{"formula": "1T-vanadium ditelluride", "sg": "P3̄m1", "case": "shear strain of +4.5% between the [11̄00] and [112̄0] directions", "xc": "PBEsol+DMFT", "largest long-lived d-shell local moment in the paramagnetic state [μ_B]": 1.117, "max. instantaneous d moment [μ_B]": 2.162, "quasiparticle mass renormalisation": 2.116}
{"formula": "BaPbCdO₂Cl₂", "sg": "Cm", "xc": "PBEsol", "calculated band gap [eV]": 2.76}
{"formula": "ZnAl₃", "sg": "Cmmm", "xc": "r2SCAN", "density of states within about 0.2 eV of the Fermi energy [states/eV per atom]": 0.307, "mean Fermi speed [10⁵ m/s]": 12.65, "isotropically averaged Drude plasma energy [eV]": 10.58, "ρ_0λ averaged over transport directions [10⁻¹⁶ Ω m²]": 6.400}
{"formula": "NaAgGa2Te4", "sg": "I-4", "case": "-2.25% biaxial strain in the (001) plane, other dimensions held", "xc": "HSE06", "calculated band gap [eV]": 1.79}
{"formula": "Ca₂SF₂", "sg": "P3̄m1", "case": "shear strain of +4.5% between the [0001] and [11̄00] directions", "xc": "HSEsol", "calculated smallest direct gap [eV]": 4.633, "strain energy [meV per atom]": 5.532, "shearing stress (τ) [GPa]": 2.319}
{"formula": "Mg₂CdO₃", "sg": "P3̄m1", "case": "biaxial ε_∥ = -0.8%, (101̄0) plane", "xc": "PET-MAD-S 1.6 (machine-learned potential)", "strain energy [meV per atom]": 1.376, "mean biaxial stress (tension positive) [GPa]": -2.625}
{"formula": "InAlSe3", "sg": "C2/m", "xc": "r2SCAN+D3(BJ)", "wavenumber of the lowest-lying optical phonon at the Brillouin zone centre (negative if imaginary) [cm⁻¹]": 35.29}
{"formula": "Hg₄BeSe₄Te", "sg": "Imm2", "xc": "MACE-MPA-0 (machine-learned potential)", "remark": "without LO-TO splitting", "top zone-centre optical mode [cm⁻¹]": 442}